Computed values

## transfer of the cyclo-C(CHCH$_3$)CHCHCHCHCH ligand from the Mo adatom of Mo(cyclo-C(CHCH$_3$)CHCHCHCHCH)* to the Mo(110) surface
rev-vdW-DF2 results
remark: close to its periodic image, so may depend on the cell's size
length of the breaking Mo-C bond in the transition state: 2.98 Å
modulus of the imaginary harmonic frequency of the transition structure on a rigid slab: 37 cm⁻¹
transition-state net Bader charge of the adsorbate: -1.40 e
ZPE correction to E$_a$,fwd: -0.01 eV